DFT results

Task: estimate the r²SCAN result for tetragonal TlInSe2 (I4/mcm, no. 140) (temperature: 300, doping: 20).
Answer: calculated energy gap E_g of the underlying band structure (overlap taken as negative) 0.95 eV

Q: What does GGA-PBEsol give for the rubidium gold phosphide Rb3Au3P2 (R-3m, no. 166) (temperature: 600, doping: 19)?
A: The calculated energy gap E_g of the underlying band structure (overlap taken as negative) is 1.20 eV.

Task: estimate the r2SCAN's bands with HSE06's correction to the gap (without spin-orbit coupling) result for Li3SbS4 (I-42m, no. 121) (temperature: 300, doping: 19).
Answer: calculated energy gap E_g of the underlying band structure (overlap taken as negative) 3.39 eV

Task: estimate the r2SCAN's bands with HSE06's correction to the gap (without spin-orbit coupling) result for the platinum iodide PtI2 (Pnnm, no. 58) (temperature: 300, doping: 18).
Answer: calculated energy gap E_g of the underlying band structure (overlap taken as negative) 2.01 eV

Task: estimate the r2SCAN's bands with HSE06's correction to the gap (without spin-orbit coupling) result for the magnesium sulfide MgS2 (Pa-3, no. 205) (temperature: 300, doping: 20).
Answer: calculated energy gap E_g of the underlying band structure (overlap taken as negative) 3.53 eV

Q: What does r2SCAN's bands with HSE06's correction to the gap (without spin-orbit coupling) give for PbGeTe2 (R3m, no. 160) (temperature: 300, doping: 19)?
A: The calculated energy gap E_g of the underlying band structure (overlap taken as negative) is 1.08 eV.